At the GGA-PBEsol level, diffusion of the Ni self-interstitial along the coincidence interface of NiAl(110) with Ta-terminated WC-type TaN(0001) (13:20 coincidence cell, rotation angle 16.1°, TaN strained by 1.5% and -0.6%) (remark: the same calculation in r2SCAN missed its lab check; an idealized interface) shows an energy barrier to migration along [001] of 1.45 eV, an energy barrier to migration along [1-10] of 1.45 eV, a minimum migration barrier over directions, relative to the bulk value of 1.25 eV and a migration barrier in the easiest direction minus the bulk's, plus the segregation energy of -1.47 eV.
At the harmonic transition-state theory on rev-vdW-DF2 level, the reaction Ru(Me-amd)2(CO)2* → Ru(CH3NC(CH3)NCH2)(Me-amd)(CO)2* + H* on Ru(0001) precovered with 13.2 Al per nm² (1.59 nm² cell, Me-amd: N,N'-dimethylacetamidinate) (remark: this method missed its lab check on clean surfaces' barriers; the barrier may be too high, as the path starts above the reactants' lowest state; the surface itself rearranges; the layer rearranges into a higher form than its reference, and a lower one may exist; the search may have missed a lower arrangement of the layer; may be too fast, as any rise to the separated fragments isn't counted) shows a log₁₀ of the forward rate constant kf (s⁻¹) at 200 °C of -7.8, a log₁₀ of the forward rate constant kf (s⁻¹) at 300 °C of -4.3, a log₁₀ of the forward rate constant kf (s⁻¹) at 400 °C of -1.8 and a log10 of the probability of reaction per surface impingement from the gas at 300 °C of -10.6.